Calculated properties

Ti4RuAg (P4/mmm), (110)-oriented surface, 8.5 Å thick film; HSEsol; density of electronic states g(E) within roughly 0.2 eV on either side of the Fermi level 0.599 states/eV per atom
La8Sn5P (I-4), Pb at the Sn position (site 1 of 2), 1/10 substitution; HSE06 hybrid DFT; density of electronic states g(E) within roughly 0.4 eV on either side of the Fermi level 0.554 states/eV per atom
CaZnIn4, film with its surfaces parallel to the (110) planes, with a thickness of about 13 Å, orientation given in the ordered crystal's own axes; DFT-LDA; calculated band gap 0.0 eV
Y3MnAl3Ge2 (P-62m), (10-10)-oriented surface, 6.0 Å thick film; DFT (PBEsol) (remark: not the ground state); total magnetic moment per atom 0.3 μ_B/atom